{"compound": "Si–C bond cleavage in the SiC or SiCO cluster model SiF₃-CH₂SiH₃ by HF₂⁻ in aqueous solution", "system": "explicit solvation by 3 further H2O, 1 mol dm⁻³ etchant, by an associative mechanism", "method": "r²SCAN-D4/SMD//B3LYP-D4", "remark": "this method missed its lab check", "ΔG‡ at 25 °C (maximum rise in G from the reactants or any prior minimum) [kJ/mol]": 91.6, "log10 of the reaction rate per bond in 1/s from the Eyring equation at 25 °C with 1 M etchant": -3.2}
{"compound": "wet chemical oxidation of the Ge-Si bond in SiGe (cluster model Ge(GeH₃)(SiH₃)(OH)-SiH₃) by aqueous H₂O₂", "system": "multistep oxidation in 1 M etchant with 3 extra explicit solvent waters", "method": "r²SCAN-D4/SMD//B3LYP-D4", "remark": "this method missed its lab check; ωB97M-V's barriers for Ge and SiGe are far above those from measured etch rates", "ΔG‡ at 25 °C (maximum rise in G from the reactants or any prior minimum) [kJ/mol]": 67.3, "log10 of the reaction rate per bond in 1/s from the Eyring equation at 25 °C with 1 M etchant": 1.0}
{"compound": "the aqueous cleavage of the Si-O bond of Si(CH3)3-OSi(OH)3 (a cluster model of a silylated oxide or low-k film) by H2F3⁻", "system": "3 further explicit waters, etchant at 1 mol/L, direct path with no adduct", "method": "LC-ωPBE-D3(BJ)/SMD//B3LYP-D4", "remark": "this method missed its lab check", "ΔG‡ at 25 °C (maximum rise in G from the reactants or any prior minimum) [kJ/mol]": 87.6, "log10 of the reaction rate per bond in 1/s from the Eyring equation at 25 °C with 1 M etchant": -2.6}
{"compound": "the aqueous cleavage of the Si-H bond of Si(OSiH3)3-H (a cluster model of silicon's native oxide) by HF with HCl", "system": "3 further explicit waters, etchant at 1 mol/L, its parts already together, an alternative to the lowest path found, direct path with no adduct", "method": "PBE0-D3(BJ)/SMD//B3LYP-D4", "remark": "this method missed its lab check", "ΔG‡ at 25 °C (maximum rise in G from the reactants or any prior minimum) [kJ/mol]": 105.8}
{"compound": "aqueous cleavage of the Ge-O bond of Ge(OH)3-OSiH3 (a cluster model of SiGe's oxide) by water (helped by NH3)", "system": "explicit solvation by 3 further H2O, 1 mol dm⁻³ etchant, by an associative mechanism", "method": "ωB97M-V/SMD//B3LYP-D4", "remark": "this method missed its lab check", "ΔG‡ at 25 °C (maximum rise in G from the reactants or any prior minimum) [kJ/mol]": 41.4, "log10 of the reaction rate per bond in 1/s from the Eyring equation at 25 °C with 1 M etchant": 5.5, "log k_2 (Eyring, per bond, k_2 in M⁻¹ s⁻¹, 25 °C, infinite dilution)": 5.5}
{"compound": "breaking of the Ge-O bond in a cluster model of SiGe oxide, Ge(OH)₃-OSiH₃, on reaction with HBr in the aqueous phase", "system": "with 3 extra water molecules treated explicitly, 1 mol L⁻¹ preassembled etchant, via an associative pathway", "method": "ωB97M-V/C-PCM//B3LYP-D4", "remark": "this method missed its lab check", "ΔG‡ at 25 °C (maximum rise in G from the reactants or any prior minimum) [kJ/mol]": 39.0, "per-bond log10 TST rate (rate in s⁻¹) for 1 M preassociated etchant at T = 25 °C": 6.0}
{"compound": "SiF-NH + HF/H₃O⁺ reaction (aq, Si–N cleavage, corner site of the Si₄(NH)₆ cage model of silicon nitride, other corners bearing H)", "system": "with 3 extra water molecules treated explicitly, 1 mol L⁻¹ preassembled etchant, via an associative pathway", "method": "PBE0-D3(BJ)/SMD//B3LYP-D4", "remark": "this method missed its lab check; ωB97M-V's Si-N barriers are far below those from measured etch rates", "ΔG‡ at 25 °C (maximum rise in G from the reactants or any prior minimum) [kJ/mol]": 15.9, "per-bond log10 TST rate (rate in s⁻¹) for 1 M preassociated etchant at T = 25 °C": 10.0}
{"compound": "HF-induced splitting of Ge(SiH₃)(OH)₂-SiH₃ (SiGe model cluster) at its Ge–Si bond with H₃O⁺ as co-reactant under aqueous conditions", "system": "3 additional explicit water molecules, 1 M preassociated etchant, alternative associative pathway, not the lowest path found", "method": "r²SCAN-D4/SMD//B3LYP-D4", "remark": "this method missed its lab check; ωB97M-V's barriers for Ge and SiGe are far above those from measured etch rates", "ΔG‡ at 25 °C (maximum rise in G from the reactants or any prior minimum) [kJ/mol]": 157.4}
{"compound": "Sc–O bond cleavage in Sc(OH)₂(H₂O)-OSc(OH)₂(H₂O) (a cluster model of Sc₂O₃) by H₂O₂ in aqueous solution with the reagent's O–O bond left intact", "system": "3 additional explicit water molecules, 1 M etchant, pathway in which the metal first binds the incoming group", "method": "ωB97M-V/SMD//B3LYP-D4", "remark": "this method missed its lab check; the metal has fewer neighbors than in many solids, so may react far more easily than its film; the metal may hold too few waters; ωB97M-V's barriers on metals are below measured ones; forms with a further bridge, which can be much lower, were left out", "ΔG‡ at 25 °C (maximum rise in G from the reactants or any prior minimum) [kJ/mol]": 48.9, "log10 of the reaction rate per bond in 1/s from the Eyring equation at 25 °C with 1 M etchant": 4.2}
{"compound": "Ge-Si bond breaking by OH⁻(aq) in SiGe modeled as a GeH₃-SiH₃ cluster", "system": "direct reaction in 1 M etchant without forming an adduct, 3 extra explicit solvent waters", "method": "ωB97M-V/C-PCM//B3LYP-D4", "remark": "this method missed its lab check; ωB97M-V's barriers for Ge and SiGe are far above those from measured etch rates", "ΔG‡ at 25 °C (maximum rise in G from the reactants or any prior minimum) [kJ/mol]": 108.7, "log10 of the reaction rate per bond in 1/s from the Eyring equation at 25 °C with 1 M etchant": -6.3}
{"compound": "aqueous-phase H₂O₂ oxidation of the SiH(SiH₃)₂-SiH₃ cluster model of Si at its Si-Si bond", "system": "multistep oxidation in 1 M etchant with 3 extra explicit solvent waters", "method": "DLPNO-CCSD(T)/CBS//B3LYP-D4 plus ωB97M-V/SMD solvation", "remark": "this method missed its lab check", "ΔG‡ at 25 °C (maximum rise in G from the reactants or any prior minimum) [kJ/mol]": 137.5, "log10 of the reaction rate per bond in 1/s from the Eyring equation at 25 °C with 1 M etchant": -11.3}
{"compound": "the aqueous cleavage of the Si-Si bond of Si(SiH3)(OH)2-SiH3 (a cluster model of silicon) by F⁻", "system": "3 further explicit waters, etchant at 1 mol/L, associative path", "method": "LC-ωPBE-D3(BJ)/SMD//B3LYP-D4", "remark": "this method missed its lab check", "ΔG‡ at 25 °C (maximum rise in G from the reactants or any prior minimum) [kJ/mol]": 67.0, "log10 of the reaction rate per bond in 1/s from the Eyring equation at 25 °C with 1 M etchant": 1.0}
{"compound": "aqueous cleavage of the Si-Si bond of Si(OH)3-SiH2CH3 (a cluster model of carbon-doped silicon) by OH⁻", "system": "explicit solvation by 3 further H2O, 1 mol dm⁻³ etchant, by an associative mechanism", "method": "DLPNO-CCSD(T)/CBS//B3LYP-D4 plus ωB97M-V/SMD solvation", "remark": "this method missed its lab check; B3LYP-D4 and ωB97M-V disagree, so the saddle may be misplaced", "ΔG‡ at 25 °C (maximum rise in G from the reactants or any prior minimum) [kJ/mol]": 53.3, "log10 of the reaction rate per bond in 1/s from the Eyring equation at 25 °C with 1 M etchant": 3.5}
{"compound": "breaking of the Si-N bond by F⁻(aq) in silicon nitride modeled as the cluster Si(NH₂)₃-NH₂", "system": "explicit solvation by 3 further H2O, 1 mol dm⁻³ etchant, by an associative mechanism", "method": "ωB97M-V/C-PCM//B3LYP-D4", "remark": "this method missed its lab check; ωB97M-V's Si-N barriers are far below those from measured etch rates", "ΔG‡ at 25 °C (maximum rise in G from the reactants or any prior minimum) [kJ/mol]": 76.2, "log10 of the reaction rate per bond in 1/s from the Eyring equation at 25 °C with 1 M etchant": -0.6}
{"compound": "the aqueous cleavage of the Si-N bond of Si(OH)3-NH2 (a cluster model of silicon nitride) by HF with H3PO4", "system": "3 further explicit waters, etchant at 1 mol/L, its parts already together, associative path", "method": "LC-ωPBE-D3(BJ)/SMD//B3LYP-D4", "remark": "this method missed its lab check; ωB97M-V's Si-N barriers are far below those from measured etch rates", "ΔG‡ at 25 °C (maximum rise in G from the reactants or any prior minimum) [kJ/mol]": 31.6, "per-bond log10 TST rate (rate in s⁻¹) for 1 M preassociated etchant at T = 25 °C": 7.2}
{"compound": "aqueous-phase silicon–oxygen bond cleavage by H₃PO₄ in hydrogen silsesquioxane modeled as the SiH(OH)₂–OSiH₃ cluster", "system": "with 3 extra explicit water molecules and 1 M etchant, via an associative route other than the lowest route identified", "method": "ωB97M-V/C-PCM//B3LYP-D4", "remark": "this method missed its lab check", "ΔG‡ at 25 °C (maximum rise in G from the reactants or any prior minimum) [kJ/mol]": 76.9}